First-principles data

Formula, Symmetry, Method, Remark, Result
"Im-3m Mo(100) on I4/mmm Sr4As2O(001), fit 2", -, r²SCAN+rVV10, -, shortest distance across 2.71 Å; interface dipole 1.74 eV
Au(100) (Fm3̄m)/CuAlO₂(011̄2) (R3̄m) interface, -, r²SCAN+rVV10, -, shortest distance across 2.78 Å; interface dipole 0.726 eV
Zn₃SeS₂, Cc, r²SCAN, -, volume 21 Å³ per atom
"Xe(100) (Fm3̄m)/ZnSnAs₂(110) (I4̄2d) interface, lattice match 4", -, r²SCAN+rVV10, -, work of separation 0.124 J/m²; shortest distance across 3.93 Å; interface dipole -0.151 eV
WC(112̄0) (P6̄m2)/AgGaTe₂(101) (I4̄2d) interface, -, r²SCAN+rVV10 with HSE06 band edges, this method failed a lab check: a barrier's change between two metals on one substrate, electron barrier 0.653 eV; hole barrier 0.406 eV
LaOCl/WSSe heterobilayer, -, r²SCAN+rVV10 with HSE06 band edges, this method failed a lab check: barrier for holes, hole barrier from the lower sheet into the upper 2.89 eV
"In₀.₅Ga₀.₅As₀.₆₈₇₅P₀.₃₁₂₅/In₀.₂₅Ga₀.₇₅As heterojunction, strained to In₀.₂₅Al₀.₇₅As (001)", -, HSE06 + spin-orbit coupling, -, electron barrier from the first layer into the second -0.0892 eV; hole barrier from the first layer into the second -0.105 eV; computed first layer's gap 1.05 eV; computed second layer's gap 0.860 eV
Lu2Se, P63/mmc, r²SCAN, -, volume 26 Å³ per atom
Si(100) (Fd3̄m)/NaBr(100) (Fm3̄m), -, r²SCAN+rVV10 with HSE06 band edges, -, valence offset (film less substrate) 3.08 eV; conduction offset (film less substrate) -1.14 eV
P-6c2 BaTiSi3O9(0001) on Fd-3m Ge(111), -, r²SCAN+rVV10, -, work of separation 2.64 J/m²; shortest distance across 1.80 Å; interface dipole 2.36 eV
Fm-3m Th(100) on P21/m Bi2In4S9(100), -, r²SCAN+rVV10 with HSE06 band edges, this method failed a lab check: a barrier's change between two metals on one substrate, electron barrier 0.201 eV; hole barrier 2.10 eV
Cmcm Ta3N5(001) on Pmc21 ScAlN2(100) [wurtzite (11-20)], -, r²SCAN+rVV10 with HSE06 band edges, -, valence offset (film less substrate) -0.462 eV; conduction offset (film less substrate) -2.44 eV
WSeTe on HfSeS, -, r²SCAN+rVV10, "unreliable, as it has next to no gap", binding energy 15.9 meV/Å²; spacing 3.61 Å; interface dipole -0.178 eV
P63/mmc WSe2(0001) on P-4m2 CdZnTe2(100) [zincblende (110)], -, r²SCAN+rVV10 with HSE06 band edges, -, valence offset (film less substrate) 0.178 eV; conduction offset (film less substrate) 0.0643 eV
Ti/AlAs(110) interface, -, r²SCAN with HSE06 band edges, this method failed a lab check: a barrier's change between two contacts on one III–V crystal; this method failed a lab check: a barrier's change between two nitrides or other such compounds on Si or Ge, electron barrier 0.656 eV; hole barrier 1.34 eV
V₃S(110) (I4̄2m)/InSb(110) (F4̄3m) interface, -, r²SCAN+rVV10 with HSE06 band edges, this method failed a lab check: a barrier's change between two metals on one substrate, electron barrier -0.154 eV; hole barrier 0.242 eV
HfS₂(0001) (P3̄m1)/CuInTe₂(001) (I4̄2d) interface, -, r²SCAN+rVV10, -, work of separation 0.144 J/m²; shortest distance across 3.47 Å; interface dipole 0.139 eV
BaBiO₃(001) (C2/m)/Sc₂O₂S(0001) (P6₃/mmc) interface, -, r²SCAN+rVV10, -, work of separation 0.676 J/m²; shortest distance across 1.96 Å; interface dipole -1.96 eV
Li₂PdO₂(001) (Immm)/CaCd₂P₂(0001) (P3̄m1), -, r²SCAN+rVV10 with HSE06 band edges, -, valence offset (film less substrate) -1.64 eV; conduction offset (film less substrate) -0.00785 eV
BaPd(010) (Cmcm)/AlInP₂(100) (P4̄m2) [zincblende (110)] interface, -, r²SCAN+rVV10, -, shortest distance across 2.33 Å; interface dipole -2.64 eV
MgAu(110) (Pm3̄m)/MnO(100) (Fm3̄m) interface, -, r²SCAN+rVV10, -, shortest distance across 2.08 Å; interface dipole 0.996 eV
TaRu(101) (P4/mmm)/TiC(100) (Fm3̄m) interface, -, r²SCAN+rVV10, -, work of separation 3.92 J/m²; shortest distance across 2.12 Å; contact potential 0.104 eV
TaS₂(0001) (P6₃/mmc)/CdS(101̄0) (P6₃mc) interface, -, r²SCAN+rVV10 with HSE06 band edges, this method failed a lab check: a barrier's change between two metals on one substrate, electron barrier 1.56 eV; hole barrier 0.628 eV
RbHgF₃(100) (Pm3̄m)/Ge(100) (Fd3̄m) interface, -, r²SCAN+rVV10, -, work of separation 2.07 J/m²; shortest distance across 1.76 Å; interface dipole -0.0887 eV